compound & case & method & remark & result \\
\hline
unfunctionalized NiAl(110) & ordered monolayer of the carboxylic acid C7HF5O2 (R-COOH → RCOO* + ½ H2, R = pentafluorophenyl), 4.33 molecules/nm², 2 per cell & rev-vdW-DF2 & not checked against measurements & reaction energy per molecule relative to the uncoated surface and gas-phase molecules (negative = favorable) -1.93 eV; area-normalised energy of reaction between the uncoated substrate and the vapour (negative when exothermic) -8.3 eV/nm²; Φ_bare 4.89 eV \\
bare Pt(111) & ordered monolayer of the alcohol C12H26O (R-OH → RO* + ½ H2, R = dodecyl), 3.75 molecules per nm², 1 per cell & rev-vdW-DF2 & not checked against measurements & reaction energy per molecule relative to the uncoated surface and gas-phase molecules (negative = favorable) -0.63 eV; area-normalised energy of reaction between the uncoated substrate and the vapour (negative when exothermic) -2.4 eV/nm²; Φ_bare 5.99 eV \\
uncoated rutile-phase TiO2(110) & ordered monolayer of the sulfonic acid C8H18O3S (R-SO3H → RSO3* + H*, R = octyl, H* on a surface anion), 3.49 molecules/nm², 2 per cell & r2SCAN+rVV10 on rev-vdW-DF2 geometries & not checked against measurements; sensitive to the slab's thickness & reaction energy per molecule relative to the uncoated surface and gas-phase molecules (negative = favorable) -2.71 eV \\
bare tetragonal SrTiO3(001), TiO2-ended & ordered monolayer of the amine C18H39N (R-NH2 → RNH2*, R = octadecyl), 3.3 molecules/nm², 1 per cell & optB88-vdW on rev-vdW-DF2 geometries & not checked against measurements & reaction energy per molecule relative to the uncoated surface and gas-phase molecules (negative = favorable) -3.30 eV \\
bare Al(111) & ordered monolayer of the alcohol C12H26O (R-OH → RO* + ½ H2, R = dodecyl), 3.63 molecules per nm², 1 per cell & BEEF-vdW on rev-vdW-DF2 geometries & not checked against measurements; a thicker slab binds a little more weakly & reaction energy per molecule relative to the uncoated surface and gas-phase molecules (negative = favorable) -1.74 eV \\
clean Rh(111) & ordered monolayer of the amine C8H19N (R-NH2 → RNH2*, R = octyl), 5.36 molecules/nm², 1 per cell & r2SCAN+rVV10 on rev-vdW-DF2 geometries & not checked against measurements & reaction energy per molecule relative to the uncoated surface and gas-phase molecules (negative = favorable) -1.65 eV; Φ_bare 5.25 eV \\
clean wurtzite ZnO(10-10) & ordered monolayer of the carboxylic acid C12H22O2 (R-COOH → RCOO* + H*, R = undec-10-enyl, H* on a surface anion), 4.47 molecules/nm², 3 per cell & optB88-vdW on rev-vdW-DF2 geometries & not checked against measurements & reaction energy per molecule relative to the uncoated surface and gas-phase molecules (negative = favorable) -3.24 eV \\
Si(110):H (1 H per topmost Si) & ordered monolayer of the alkyne C20H38 (Si-H* + R-C≡CH → Si-CH=CHR*, R = octadecyl), 4.79 molecules/nm², 2 per cell & rev-vdW-DF2 & not checked against measurements & reaction energy per molecule relative to the uncoated surface and gas-phase molecules (negative = favorable) -3.45 eV; area-normalised energy of reaction between the uncoated substrate and the vapour (negative when exothermic) -16.5 eV/nm² \\
bare m-ZrO2(001) surface & ordered monolayer of the thiol C18H38S (R-SH → RS* + H*, R = octadecyl, H* on a surface anion), 2.48 molecules/nm², 2 per cell & r2SCAN+rVV10 on rev-vdW-DF2 geometries & not checked against measurements; the surface may rebuild to a lower form; includes a rearrangement of the surface & reaction energy per molecule relative to the uncoated surface and gas-phase molecules (negative = favorable) -3.13 eV \\
bare WC(0001), ending in W & ordered monolayer of the carboxylic acid C11H5F17O2 (R-COOH → RCOO* + ½ H2, R = 1H,1H,2H,2H-perfluorodecyl), 3.42 molecules per nm², 1 per cell & rev-vdW-DF2 & not checked against measurements; a carboxylate has bent over, and binds through its carbon too & reaction energy per molecule relative to the uncoated surface and gas-phase molecules (negative = favorable) -2.48 eV; area-normalised energy of reaction between the uncoated substrate and the vapour (negative when exothermic) -8.5 eV/nm² \\
bare Re(0001) & ordered monolayer of the carboxylic acid C11H5F17O2 (R-COOH → RCOO* + ½ H2, R = 1H,1H,2H,2H-perfluorodecyl), 3.05 molecules per nm², 1 per cell & BEEF-vdW on rev-vdW-DF2 geometries & not checked against measurements & reaction energy per molecule relative to the uncoated surface and gas-phase molecules (negative = favorable) -1.87 eV; Φ_bare 5.23 eV \\
uncoated rutile-phase SnO2(110) & ordered monolayer of the thiol C7H8S (R-SH → RS* + H*, R = benzyl, H* on a surface anion), 3.11 molecules/nm², 2 per cell & optB88-vdW on rev-vdW-DF2 geometries & not checked against measurements; sensitive to the slab's thickness & reaction energy per molecule relative to the uncoated surface and gas-phase molecules (negative = favorable) -2.34 eV \\
clean Ni(111) & ordered monolayer of the alkyne C12H5F17 (R-C≡CH → RCC* + ½ H2, R = 1H,1H,2H,2H-perfluorodecyl), 3.21 molecules/nm², 1 per cell & r2SCAN+rVV10 on rev-vdW-DF2 geometries & not checked against measurements & reaction energy per molecule relative to the uncoated surface and gas-phase molecules (negative = favorable) -2.99 eV; Φ_bare 5.02 eV \\
unfunctionalized MgO(100) & ordered monolayer of the thiol C12H26S (R-SH → RS* + H*, R = dodecyl, H* on a surface anion), 3.79 molecules/nm², 1 per cell & r2SCAN+rVV10 on rev-vdW-DF2 geometries & not checked against measurements; protons moved, so the layer isn't quite the equation's product & reaction energy per molecule relative to the uncoated surface and gas-phase molecules (negative = favorable) -1.47 eV \\
bare Ta(110) & ordered monolayer of the amine C8H19N (R-NH2 → RNH2*, R = octyl), 4.35 molecules per nm², 1 per cell & rev-vdW-DF2 & not checked against measurements & reaction energy per molecule relative to the uncoated surface and gas-phase molecules (negative = favorable) -1.57 eV; area-normalised energy of reaction between the uncoated substrate and the vapour (negative when exothermic) -6.8 eV/nm²; Φ_bare 5.03 eV \\
clean Ir(111) & ordered monolayer of the thiol C6H5F9S (R-SH → RS* + ½ H2, R = 1H,1H,2H,2H-perfluorohexyl), 2.24 molecules/nm², 1 per cell & rev-vdW-DF2 & not checked against measurements; a thicker slab probably binds a little more strongly & reaction energy per molecule relative to the uncoated surface and gas-phase molecules (negative = favorable) -2.18 eV; area-normalised energy of reaction between the uncoated substrate and the vapour (negative when exothermic) -4.9 eV/nm² \\
unfunctionalized AlN(10-10) & ordered monolayer of the phosphonic acid C11H23O3P (R-PO(OH)2 → RPO3H* + H*, R = undec-10-enyl, H* on a surface anion), 4.32 molecules/nm², 2 per cell & optB88-vdW on rev-vdW-DF2 geometries & not checked against measurements; protons moved, so the layer isn't quite the equation's product; the molecules pull a cation off the surface, and may etch it & reaction energy per molecule relative to the uncoated surface and gas-phase molecules (negative = favorable) -6.95 eV \\
bare θ-TaN(0001), ending in Ta & ordered monolayer of the carboxylic acid C7H6O2 (R-COOH → RCOO* + ½ H2, R = phenyl), 3.84 molecules per nm², 2 per cell & optB88-vdW on rev-vdW-DF2 geometries & not checked against measurements; the uncoated surface has a lower, rebuilt form; a carboxylate has bent over, and binds through its carbon too; a ring has leant over, and binds through its carbons & reaction energy per molecule relative to the uncoated surface and gas-phase molecules (negative = favorable) -3.74 eV \\
unfunctionalized RuAl(110) & ordered monolayer of the carboxylic acid C7H6O2 (R-COOH → RCOO* + ½ H2, R = phenyl), 3.19 molecules/nm², 2 per cell & optB88-vdW on rev-vdW-DF2 geometries & not checked against measurements; r2SCAN+rVV10's magnetism here may be an artefact; a carboxylate has bent over, and binds through its carbon too; a ring has leant over, and binds through its carbons & reaction energy per molecule relative to the uncoated surface and gas-phase molecules (negative = favorable) -1.83 eV \\
clean Co(0001) & ordered monolayer of the phosphonic acid C18H39O3P (R-PO(OH)2 → RPO3H* + ½ H2, R = octadecyl), 3.17 molecules/nm², 1 per cell & BEEF-vdW on rev-vdW-DF2 geometries & not checked against measurements & reaction energy per molecule relative to the uncoated surface and gas-phase molecules (negative = favorable) -2.29 eV; Φ_bare 5.13 eV \\
bare CoSi2(111), ending in a Si-Co-Si trilayer & ordered monolayer of the amine C8H19N (R-NH2 → RNH2*, R = octyl), 5.47 molecules/nm², 2 per cell & rev-vdW-DF2 & not checked against measurements; not every molecule is bonded to the surface & reaction energy per molecule relative to the uncoated surface and gas-phase molecules (negative = favorable) -0.90 eV; area-normalised energy of reaction between the uncoated substrate and the vapour (negative when exothermic) -4.9 eV/nm² \\
clean Cu(110) & ordered monolayer of the thiol C6H6S (R-SH → RS* + ½ H2, R = phenyl), 3.19 molecules/nm², 2 per cell & rev-vdW-DF2 & not checked against measurements; without the metal adatoms that real thiolates bind; a thicker slab binds a little more weakly; a ring has leant over, and binds through its carbons & reaction energy per molecule relative to the uncoated surface and gas-phase molecules (negative = favorable) -1.92 eV; area-normalised energy of reaction between the uncoated substrate and the vapour (negative when exothermic) -6.1 eV/nm² \\
bare β-Ga2O3(010) & ordered monolayer of the carboxylic acid C11H5F17O2 (R-COOH → RCOO* + H*, R = 1H,1H,2H,2H-perfluorodecyl, H* on a surface anion), 1.46 molecules per nm², 1 per cell & optB88-vdW on rev-vdW-DF2 geometries & not checked against measurements; the uncoated surface has a lower, rebuilt form & reaction energy per molecule relative to the uncoated surface and gas-phase molecules (negative = favorable) -4.42 eV \\
clean Ru(0001) & ordered monolayer of the thiol C6HF5S (R-SH → RS* + ½ H2, R = pentafluorophenyl), 3.97 molecules/nm², 2 per cell & BEEF-vdW on rev-vdW-DF2 geometries & not checked against measurements & reaction energy per molecule relative to the uncoated surface and gas-phase molecules (negative = favorable) -2.03 eV; Φ_bare 5.24 eV \\
bare Mo(110) & ordered monolayer of the phosphonic acid C11H26NO3P (R-PO(OH)2 → RPO3H* + ½ H2, R = 11-aminoundecyl), 4.09 molecules per nm², 2 per cell & optB88-vdW on rev-vdW-DF2 geometries & not checked against measurements & reaction energy per molecule relative to the uncoated surface and gas-phase molecules (negative = favorable) -4.18 eV \\
OH-terminated 4H-SiC(0001), one OH per outermost Si atom & ordered monolayer of the aminosilane C15H36N2Si (O-H* + R-SiMe2(NMe2) → O-SiMe2R* + HNMe2, R = 11-aminoundecyl), 3.05 molecules/nm², 1 per cell & r2SCAN+rVV10 on rev-vdW-DF2 geometries & not checked against measurements; on the hexagonally stacked one of this polytype's two terraces & reaction energy per molecule relative to the uncoated surface and gas-phase molecules (negative = favorable) -1.02 eV \\
unfunctionalized TiN(100) & ordered monolayer of the carboxylic acid C19H38O2 (R-COOH → RCOO* + ½ H2, R = octadecyl), 4.48 molecules/nm², 2 per cell & optB88-vdW on rev-vdW-DF2 geometries & not checked against measurements & reaction energy per molecule relative to the uncoated surface and gas-phase molecules (negative = favorable) -4.57 eV \\
clean Ti(0001) & ordered monolayer of the thiol C6H6S (R-SH → RS* + ½ H2, R = phenyl), 3.85 molecules/nm², 2 per cell & r2SCAN+rVV10 on rev-vdW-DF2 geometries & not checked against measurements; r2SCAN+rVV10's magnetism here may be an artefact; a ring has leant over, and binds through its carbons; a packing with broken molecules is lower, so the layer may not last; without spin, though the layer may be magnetic & reaction energy per molecule relative to the uncoated surface and gas-phase molecules (negative = favorable) -4.64 eV \\
clean Au(111) & ordered monolayer of the alcohol C12H26O (R-OH → RO* + ½ H2, R = dodecyl), 5.49 molecules/nm², 2 per cell & r2SCAN+rVV10 on rev-vdW-DF2 geometries & not checked against measurements; without the herringbone reconstruction & reaction energy per molecule relative to the uncoated surface and gas-phase molecules (negative = favorable) -0.16 eV; Φ_bare 5.28 eV \\
unfunctionalized GaN(10-10) & ordered monolayer of the carboxylic acid C12H24O3 (R-COOH → RCOO* + H*, R = 11-hydroxyundecyl, H* on a surface anion), 4.06 molecules/nm², 2 per cell & optB88-vdW on rev-vdW-DF2 geometries & not checked against measurements & reaction energy per molecule relative to the uncoated surface and gas-phase molecules (negative = favorable) -4.50 eV \\
uncoated rutile-phase GeO2(110) & ordered monolayer of the sulfonic acid C12H26O3S (R-SO3H → RSO3* + H*, R = dodecyl, H* on a surface anion), 3.74 molecules/nm², 2 per cell & BEEF-vdW on rev-vdW-DF2 geometries & not checked against measurements; sensitive to the slab's thickness & reaction energy per molecule relative to the uncoated surface and gas-phase molecules (negative = favorable) -2.17 eV \\
clean W(110) & ordered monolayer of the carboxylic acid C8H8O2 (R-COOH → RCOO* + ½ H2, R = benzyl), 4.04 molecules/nm², 2 per cell & rev-vdW-DF2 & not checked against measurements & reaction energy per molecule relative to the uncoated surface and gas-phase molecules (negative = favorable) -2.57 eV; area-normalised energy of reaction between the uncoated substrate and the vapour (negative when exothermic) -10.4 eV/nm²; Φ_bare 5.07 eV \\